Computed values

1. pristine Ru(0001), TiCl4 adsorbed on a full inhibitor layer of bis(dimethylamino)dimethylsilane (bound by SiMe2(NMe2)2 → SiC6H17N2* + ½ H2; 1.9 per nm²), less one molecule per cell,, 1.57 nm² cell: r²SCAN+rVV10 shortest chlorine–ruthenium distance, from the molecule to the surface 2.44 Å, shortest titanium–ruthenium distance, from the molecule to the surface 2.31 Å, precursor Ti height above the top non-hydrogen atom of the undisturbed layer -2.5 Å, net Bader charge of the adsorbed molecule -0.82 e